| crystal | symmetry | method | remark | energy of formation [eV/atom] |
|---|---|---|---|---|
| CaFeMnGe₂ | I-4m2 | PBEsol | - | -0.38 |
| NbPt₃ | Pm-3m | RPA@PBEsol | doubtful: it includes the strain energy of another functional's geometry | -0.56 |